First-principles data

| Crystal | Symmetry | System | Method | Remark | Result |
|---|---|---|---|---|---|
| vanadium mononitride (VN) | P-6m2, no. 187 | Li interstitial | optB86b-vdW on r2SCAN geometries | not checked against measurements | Li defect formation energy (reference: elemental bulk Li) 3.27 eV |
| nickel disilicide (NiSi₂) | Fm-3m, no. 225 | substitutional Mo on the Ni site | optB86b-vdW on r2SCAN geometries | not checked against measurements | dissolution energy of Mo with elemental bulk Mo and Ni as reference states 1.64 eV |
| ditantalum carbide (Ta₂C) | P-3m1, no. 164 | N at a vacancy trap on the C sublattice, N coordinated by 6 Ta, vacancy formation energy included, N referenced to N₂ gas and removed C to elemental C | RPBE on rescaled r2SCAN geometries | not checked against measurements | E_sol (no ZPE) -0.36 eV; solution energy E_sol with r²SCAN ZPE -0.33 eV |
| titanium silicocarbide (Ti₃SiC₂) | P6₃/mmc, no. 194 | substitutional La on the Si site | PBEsol on r2SCAN geometries | not checked against measurements | dissolution energy of La with elemental bulk La and Si as reference states 2.87 eV |